First-principles data

monoclinic Sc3LaAs4Se4 in No. 6, biaxially strained by +1.5% in the (010) plane
functional: GW (G0W0 from r2SCAN)
calculated min. direct gap: 1.016 eV